DFT results

rhodium deposition on rhodium (111) via thermal ALD half-cycles of Rh(acac)(1,5-cod) and HCHO, doses: 10 Pa for 2 s then 100 Pa for 10 s, with 5 s purges, acac: acetylacetonate, cod: 1,5-cyclooctadiene
functional: a mean-field microkinetic model on RPBE//rev-vdW-DF2 (worse than guessing on published processes)
remark: this model missed its lab check; the model has no sink for the precursor's carbon, so any that stays limits growth; no growth of Rh; that may be false, as this functional puts deposition too far uphill
net Rh atom uptake per ALD cycle at 100 °C: 0.00 atoms/nm²
net Rh atom uptake per ALD cycle at 200 °C: 0.00 atoms/nm²
net Rh atom uptake per ALD cycle at 300 °C: 0.00 atoms/nm²
net Rh atom uptake per ALD cycle at 400 °C: 0.00 atoms/nm²

thermally driven atomic layer deposition of RhSi on RhSi(011) (MnP prototype, b < a < c, Si termination) with a three-pulse RhCl3–SiCl4–H2 cycle, doses: 10 Pa for 2 s then 100 Pa for 10 s then 100 Pa for 10 s, with 5 s purges
functional: a mean-field microkinetic model on r2SCAN+rVV10//rev-vdW-DF2 (worse than guessing on published processes)
remark: this model missed its lab check; growth from the precursor alone may be false; saturation is unsure, as dense layers rebuild the surface; self-limited growth, off the film's composition
net Rh atom uptake per ALD cycle at 200 °C: 1.6 atoms/nm²
net Si atom uptake per ALD cycle at 200 °C: 0.00 atoms/nm²